Relaxed structures from a DFT study of an adlayer of NiCp on Al-terminated NiAl(100)

They can include metastable forms and reference structures, such as a clean host or a free molecule. Learned potentials proposed many of the starting structures, and made any amorphous part.

A slab (Al72C40H40Ni62), relaxed in rev-vdW-DF2 with the first 72 atoms held:
214
Lattice="12.2214 0 0 0 12.2214 0 0 0 27.5" pbc="T T F"
Al 2.037 0 6
Al 6.111 0 6
Al 10.184 0 6
Al 0 2.037 6
Al 4.074 2.037 6
Al 8.148 2.037 6
Al 2.037 4.074 6
Al 6.111 4.074 6
Al 10.184 4.074 6
Al 0 6.111 6
Al 4.074 6.111 6
Al 8.148 6.111 6
Al 2.037 8.148 6
Al 6.111 8.148 6
Al 10.184 8.148 6
Al 0 10.184 6
Al 4.074 10.184 6
Al 8.148 10.184 6
Ni 0 0 7.44
Ni 4.074 0 7.44
Ni 8.148 0 7.44
Ni 2.037 2.037 7.44
Ni 6.111 2.037 7.44
Ni 10.184 2.037 7.44
Ni 0 4.074 7.44
Ni 4.074 4.074 7.44
Ni 8.148 4.074 7.44
Ni 2.037 6.111 7.44
Ni 6.111 6.111 7.44
Ni 10.184 6.111 7.44
Ni 0 8.148 7.44
Ni 4.074 8.148 7.44
Ni 8.148 8.148 7.44
Ni 2.037 10.184 7.44
Ni 6.111 10.184 7.44
Ni 10.184 10.184 7.44
Al 2.037 0 8.881
Al 6.111 0 8.881
Al 10.184 0 8.881
Al 0 2.037 8.881
Al 4.074 2.037 8.881
Al 8.148 2.037 8.881
Al 2.037 4.074 8.881
Al 6.111 4.074 8.881
Al 10.184 4.074 8.881
Al 0 6.111 8.881
Al 4.074 6.111 8.881
Al 8.148 6.111 8.881
Al 2.037 8.148 8.881
Al 6.111 8.148 8.881
Al 10.184 8.148 8.881
Al 0 10.184 8.881
Al 4.074 10.184 8.881
Al 8.148 10.184 8.881
Ni 0 0 10.321
Ni 4.074 0 10.321
Ni 8.148 0 10.321
Ni 2.037 2.037 10.321
Ni 6.111 2.037 10.321
Ni 10.184 2.037 10.321
Ni 0 4.074 10.321
Ni 4.074 4.074 10.321
Ni 8.148 4.074 10.321
Ni 2.037 6.111 10.321
Ni 6.111 6.111 10.321
Ni 10.184 6.111 10.321
Ni 0 8.148 10.321
Ni 4.074 8.148 10.321
Ni 8.148 8.148 10.321
Ni 2.037 10.184 10.321
Ni 6.111 10.184 10.321
Ni 10.184 10.184 10.321
Al 2.024 4.075 11.744
Al 10.191 4.057 11.745
Al 4.082 6.113 11.722
Al 4.072 10.19 11.74
Al 2.028 0.003 11.763
Al 6.129 0.013 11.76
Al 0 2.03 11.781
Al 4.095 2.037 11.753
Al 8.144 2.035 11.775
Al 6.122 4.072 11.779
Al 8.127 6.102 11.763
Al 12.21 6.115 11.769
Al 6.112 8.142 11.773
Al 2.016 8.164 11.75
Al 10.184 8.153 11.766
Al 0.004 10.183 11.771
Al 8.149 10.176 11.751
Al 10.198 12.215 11.755
Ni 2.084 2.044 13.14
Ni 4.087 0.008 13.196
Ni 0.009 4.064 13.23
Ni 4.059 4.085 13.167
Ni 8.178 4.1 13.233
Ni 2.046 6.101 13.167
Ni 10.146 6.11 13.197
Ni 4.076 8.139 13.169
Ni 8.155 8.129 13.171
Ni 2.061 10.249 13.245
Ni 6.107 10.202 13.172
Ni 10.176 10.204 13.229
Ni 8.213 12.167 13.213
Ni 12.191 12.191 13.235
Ni 6.079 2.049 13.273
Ni 10.202 1.975 13.253
Ni 6.072 6.11 13.256
Ni 12.167 8.17 13.261
Al 10.198 4.067 14.513
Al 4.01 6.103 14.51
Al 2.054 8.177 14.524
Al 0.063 1.981 14.649
Al 8.181 2.025 14.589
Al 2.051 4.024 14.618
Al 6.145 4.075 14.646
Al 0.033 6.126 14.605
Al 8.12 10.113 14.62
Al 4.101 10.167 14.555
Al 6.169 12.217 14.578
Al 2.124 0.077 14.657
Al 4.059 2.094 14.675
Al 8.101 6.152 14.672
Al 10.16 8.122 14.68
Al 6.116 8.175 14.669
Al 0.023 10.196 14.651
Al 10.156 12.204 14.755
Ni 0.003 4.075 15.911
Ni 6.274 2.065 15.959
Ni 5.948 6.086 15.976
Ni 0.193 8.13 15.968
Ni 8.196 8.15 16.047
Ni 6.052 10.252 16.021
Ni 0.187 12.154 15.995
Ni 2.088 2.066 16.094
H 9.441 4.794 16.639
H 2.779 5.968 16.593
H 5.08 0.696 16.695
H 8.977 10.887 16.683
C 3.854 6.046 16.783
H 4.237 8.238 16.828
H 11.243 9.739 16.782
C 9.865 11.534 16.786
C 10.433 4.457 16.936
C 11.171 10.833 16.925
H 10.272 2.228 17.024
C 5.396 11.915 17.013
C 4.549 7.252 17.128
H 3.367 10.971 17.095
C 10.847 3.122 17.227
H 4.323 3.938 17.228
C 4.64 4.968 17.318
H 10.2 7.883 17.312
C 4.43 10.889 17.298
C 11.458 5.342 17.404
H 11.378 6.419 17.409
H 2.757 9.134 17.416
H 8.142 3.936 17.458
H 1.308 6.915 17.524
H 3.961 1.87 17.617
H 5.688 2.982 17.602
C 6.635 11.531 17.605
H 7.532 12.125 17.601
C 0.937 7.903 17.848
C 9.232 7.977 17.837
C 9.845 0.262 17.885
C 12.125 3.179 17.851
C 5.688 6.926 17.907
C 2.959 1.979 18.04
C 6.58 2.435 17.956
C 0.274 4.557 17.967
C 5.735 5.507 18.037
C 11.902 11.48 17.961
H 9.02 0.926 18.137
C 1.986 8.885 18.128
H 0.46 2.328 18.229
C 7.803 3.192 18.163
H 8.659 5.791 18.157
C 5.067 9.954 18.159
H 6.407 7.613 18.336
C 6.423 10.307 18.291
H 2.383 12.023 18.258
H 0.585 11.074 18.398
H 1.169 4.927 18.452
C 11.052 0.245 18.552
H 6.472 4.945 18.601
C 8.792 6.781 18.573
C 2.382 0.797 18.678
H 4.578 9.131 18.668
H 9.636 10.044 18.72
C 9.268 9.033 18.861
H 7.176 9.77 18.861
C 2.795 3.043 19.037
H 3.174 4.058 18.962
C 0.112 7.901 19.069
C 6.394 1.66 19.169
H 11.478 7.26 19.271
H 11.322 0.884 19.391
H 5.52 1.055 19.409
C 8.356 2.843 19.374
C 1.795 9.429 19.375
H 9.292 3.217 19.792
H 2.405 10.2 19.848
C 1.859 1.145 19.903
C 8.523 7.12 19.875
C 7.471 1.894 20.002
C 0.627 8.815 19.954
C 2.129 2.54 20.13
C 8.836 8.518 20.057
H 1.346 0.476 20.595
H 8.149 6.444 20.645
H 0.222 9.033 20.941
H 7.615 1.46 20.991
H 1.862 3.1 21.026
H 8.764 9.065 20.997

A slab (Al72C40H40Ni62), relaxed in rev-vdW-DF2 with the first 72 atoms held:
214
Lattice="12.2214 0 0 0 12.2214 0 0 0 27.5" pbc="T T F"
Al 2.037 0 6
Al 6.111 0 6
Al 10.184 0 6
Al 0 2.037 6
Al 4.074 2.037 6
Al 8.148 2.037 6
Al 2.037 4.074 6
Al 6.111 4.074 6
Al 10.184 4.074 6
Al 0 6.111 6
Al 4.074 6.111 6
Al 8.148 6.111 6
Al 2.037 8.148 6
Al 6.111 8.148 6
Al 10.184 8.148 6
Al 0 10.184 6
Al 4.074 10.184 6
Al 8.148 10.184 6
Ni 0 0 7.44
Ni 4.074 0 7.44
Ni 8.148 0 7.44
Ni 2.037 2.037 7.44
Ni 6.111 2.037 7.44
Ni 10.184 2.037 7.44
Ni 0 4.074 7.44
Ni 4.074 4.074 7.44
Ni 8.148 4.074 7.44
Ni 2.037 6.111 7.44
Ni 6.111 6.111 7.44
Ni 10.184 6.111 7.44
Ni 0 8.148 7.44
Ni 4.074 8.148 7.44
Ni 8.148 8.148 7.44
Ni 2.037 10.184 7.44
Ni 6.111 10.184 7.44
Ni 10.184 10.184 7.44
Al 2.037 0 8.881
Al 6.111 0 8.881
Al 10.184 0 8.881
Al 0 2.037 8.881
Al 4.074 2.037 8.881
Al 8.148 2.037 8.881
Al 2.037 4.074 8.881
Al 6.111 4.074 8.881
Al 10.184 4.074 8.881
Al 0 6.111 8.881
Al 4.074 6.111 8.881
Al 8.148 6.111 8.881
Al 2.037 8.148 8.881
Al 6.111 8.148 8.881
Al 10.184 8.148 8.881
Al 0 10.184 8.881
Al 4.074 10.184 8.881
Al 8.148 10.184 8.881
Ni 0 0 10.321
Ni 4.074 0 10.321
Ni 8.148 0 10.321
Ni 2.037 2.037 10.321
Ni 6.111 2.037 10.321
Ni 10.184 2.037 10.321
Ni 0 4.074 10.321
Ni 4.074 4.074 10.321
Ni 8.148 4.074 10.321
Ni 2.037 6.111 10.321
Ni 6.111 6.111 10.321
Ni 10.184 6.111 10.321
Ni 0 8.148 10.321
Ni 4.074 8.148 10.321
Ni 8.148 8.148 10.321
Ni 2.037 10.184 10.321
Ni 6.111 10.184 10.321
Ni 10.184 10.184 10.321
Al 6.112 0.013 11.744
Al 10.201 0.021 11.75
Al 6.094 4.067 11.745
Al 0.005 10.186 11.74
Al 8.149 10.177 11.722
Al 2.04 0.009 11.763
Al 4.066 2.037 11.781
Al 8.152 2.048 11.769
Al 12.22 2.033 11.771
Al 2.03 4.06 11.755
Al 10.19 4.074 11.765
Al 4.072 6.114 11.775
Al 8.139 6.131 11.763
Al 12.213 6.109 11.751
Al 2.05 8.13 11.76
Al 6.109 8.136 11.779
Al 10.179 8.146 11.773
Al 4.074 10.163 11.753
Ni 4.08 12.174 13.14
Ni 6.101 2.028 13.229
Ni 2.006 2.067 13.234
Ni 0.019 4.082 13.228
Ni 8.147 4.113 13.196
Ni 1.982 6.046 13.213
Ni 6.136 6.081 13.232
Ni 10.166 6.103 13.17
Ni 0.018 8.151 13.172
Ni 2.045 10.171 13.196
Ni 6.122 10.2 13.167
Ni 10.175 10.183 13.169
Ni 0.064 12.197 13.245
Ni 8.137 12.212 13.167
Ni 10.207 2.092 13.26
Ni 4.011 4.057 13.253
Ni 4.085 8.18 13.273
Ni 8.146 8.187 13.257
Al 6.104 4.061 14.511
Al 8.14 10.249 14.511
Al 10.213 12.205 14.523
Al 4.017 1.974 14.648
Al 8.163 2.004 14.604
Al 4.061 6.078 14.589
Al 12.149 6.138 14.62
Al 2.033 8.09 14.579
Al 6.111 8.113 14.648
Al 12.203 10.159 14.555
Al 6.061 12.208 14.618
Al 0.011 2.014 14.651
Al 10.159 4.098 14.68
Al 8.189 6.157 14.671
Al 10.211 8.143 14.668
Al 4.13 10.199 14.676
Al 2.113 12.135 14.657
Al 2.019 4.102 14.755
Ni 6.111 2.036 15.91
Ni 1.97 1.849 15.995
Ni 10.166 1.846 15.966
Ni 10.188 6.063 16.047
Ni 4.102 7.982 15.963
Ni 0.065 8.207 16.019
Ni 8.123 8.308 15.976
Ni 4.102 12.171 16.093
H 6.825 4.823 16.634
H 8 11.479 16.595
H 0.697 5.278 16.681
H 2.732 9.175 16.697
H 11.775 3.009 16.785
C 1.345 4.391 16.784
H 10.272 10.025 16.829
C 8.079 10.404 16.782
C 0.647 3.084 16.927
C 6.49 3.831 16.931
H 4.262 3.988 17.021
C 1.728 8.861 17.012
C 9.287 9.711 17.128
H 0.79 10.894 17.092
C 5.157 3.415 17.224
H 5.971 9.93 17.224
H 9.926 4.06 17.312
C 7.002 9.616 17.315
C 0.705 9.831 17.296
C 7.378 2.808 17.4
H 8.455 2.89 17.404
H 11.171 11.507 17.415
H 8.95 0.731 17.521
H 5.97 6.112 17.476
H 1.931 6.724 17.603
C 1.34 7.624 17.605
H 5.019 8.568 17.612
H 3.909 10.297 17.617
C 9.937 1.103 17.846
C 10.017 5.027 17.838
C 5.217 2.138 17.851
C 2.297 4.415 17.882
C 8.961 8.572 17.907
C 6.595 1.771 17.966
C 1.297 2.356 17.963
C 4.467 7.677 17.962
C 7.543 8.522 18.035
C 4.019 11.3 18.039
C 10.921 0.056 18.127
H 2.961 5.241 18.131
H 4.367 1.581 18.23
H 7.83 5.596 18.154
C 5.222 6.454 18.175
C 11.989 9.197 18.158
C 0.117 7.84 18.291
H 9.65 7.854 18.336
H 1.842 11.874 18.264
H 0.894 1.452 18.402
H 6.968 0.877 18.453
C 2.283 3.209 18.551
C 8.82 5.465 18.572
H 6.981 7.784 18.599
H 12.084 4.628 18.724
H 11.167 9.689 18.666
C 2.839 11.877 18.68
C 11.071 4.993 18.863
H 11.799 7.088 18.861
H 6.101 11.088 18.953
C 5.085 11.466 19.031
C 9.933 1.928 19.067
C 3.685 7.865 19.171
H 9.291 2.783 19.269
C 11.463 0.247 19.374
H 2.924 2.941 19.389
C 4.865 5.902 19.384
H 3.081 8.74 19.407
H 5.235 4.966 19.805
H 0.013 11.859 19.847
C 3.19 0.179 19.904
C 9.156 5.735 19.874
C 10.847 1.414 19.953
C 3.913 6.788 20.006
C 10.554 5.424 20.058
C 4.586 12.132 20.126
H 2.523 0.692 20.598
H 8.478 6.107 20.643
H 11.065 1.819 20.941
H 5.149 0.179 21.019
H 11.1 5.497 20.999
H 3.471 6.645 20.991
